First-principles data

Q: What does LAK + Landauer transport give for the face-centred cubic Ir(111) contact with a 7-atomic-layer rocksalt-structure TaN(111) interlayer, N-terminated (bottom layer first, near-coincidence cell with 4, 3 and 4 surface unit cells, strain no more than 0.7%, twist angles between neighbouring crystals' close-packed directions θ_1 = 30°, θ_2 = 30°, parallel lead orientations (no twin)) (remark: the same calculation in r2SCAN missed its lab check on sharp joins of pure metals; an idealized interface; a layer is distorted or partly rebuilt)?
A: The area-normalized resistance is 51.0 fΩ m², the average electron reflection coefficient is 99.0 % and the Landauer conductance per unit cross-sectional area is 0.01940 ×10¹⁵ S/m².

Q: What does r²SCAN + Landauer transport give for the Σ3 (110) twist grain boundary in rock-salt HfN (remark: this method missed its lab check on pure metals' clean boundaries; may not be converged)?
A: The area-normalized resistance is 2.47 fΩ m², the average electron reflection coefficient is 74.1 % and the Landauer conductance per unit cross-sectional area is 0.2997 ×10¹⁵ S/m².